Computed values

1. Si in #227, ordered alloy with As substituting for 1 of 32 Si atoms, I-43m Si31As cell, zero net charge, (111)[11-2] shear deformation with all other strains free to relax: r2SCAN meta-GGA d(Si–As) of the most stretched bond at shear strain γ = 38.5% 2.512 Å, d(Si–As) of the most stretched bond at shear strain γ = 42% 2.523 Å, d(Si–As) of the most stretched bond at shear strain γ = 45.5% 2.530 Å